DFT results

Q: What does HSE06 hybrid DFT give for an Ag_Si center in 3C-SiC (F-43m) (minimum-energy configuration at every charge state) (remark: not checked against measurements)?
A: The change in formation energy at a hydrostatic volume change of -1.5% (charge 0) is 189 meV, the change in formation energy at a hydrostatic volume change of +1.5% (charge 0) is -185 meV, the change in formation energy at -2% biaxial strain in the (001) plane in the most favourable orientation (charge 0) is 313 meV, the change in formation energy at +2% biaxial strain in the (001) plane in the most favourable orientation (charge 0) is -345 meV, the change in formation energy at -1% strain under uniaxial stress along [110] in the most favourable orientation (charge 0) is 84 meV and the change in formation energy at +1% strain under uniaxial stress along [110] in the most favourable orientation (charge 0) is -90 meV.

Task: estimate the HSE06 hybrid DFT result for the Pt_Si–Se_Si pair in Si (minimum-energy configuration at every charge state) (remark: the spin is unsure).
Answer: change in formation energy at a hydrostatic volume change of -1.5% (charge 0) 15 meV, change in formation energy at a hydrostatic volume change of +1.5% (charge 0) -18 meV, change in formation energy at -2% biaxial strain in the (001) plane in the most favourable orientation (charge 0) -170 meV, change in formation energy at +2% biaxial strain in the (001) plane in the most favourable orientation (charge 0) -247 meV, change in formation energy at -1% strain under uniaxial stress along [110] in the most favourable orientation (charge 0) -126 meV and change in formation energy at +1% strain under uniaxial stress along [110] in the most favourable orientation (charge 0) -59 meV

Task: estimate the HSE06 hybrid DFT result for the Al_C–Be_C pair in cubic diamond (C) (minimum-energy configuration at every charge state).
Answer: change in formation energy at a hydrostatic volume change of -1.5% (charge 0) 417 meV, change in formation energy at a hydrostatic volume change of +1.5% (charge 0) -414 meV, change in formation energy at -2% biaxial strain in the (001) plane in the most favourable orientation (charge 0) 830 meV, change in formation energy at +2% biaxial strain in the (001) plane in the most favourable orientation (charge 0) -1090 meV, change in formation energy at -1% strain under uniaxial stress along [110] in the most favourable orientation (charge 0) 138 meV and change in formation energy at +1% strain under uniaxial stress along [110] in the most favourable orientation (charge 0) -383 meV

Task: estimate the HSE06 hybrid DFT result for the In_Hf–Mg_Hf pair in monoclinic HfO2 (minimum-energy configuration at every charge state) (remark: not checked against measurements).
Answer: change in formation energy at a hydrostatic volume change of -1.5% (charge -1, Fermi level at the valence band top) 64 meV, change in formation energy at a hydrostatic volume change of +1.5% (charge -1, Fermi level at the valence band top) -30 meV, change in formation energy at -2% biaxial strain in the (001) plane (charge -1, Fermi level at the valence band top) 102 meV, change in formation energy at +2% biaxial strain in the (001) plane (charge -1, Fermi level at the valence band top) -144 meV, change in formation energy at -1% strain under uniaxial stress along [100] (charge -1, Fermi level at the valence band top) 81 meV and change in formation energy at +1% strain under uniaxial stress along [100] (charge -1, Fermi level at the valence band top) -77 meV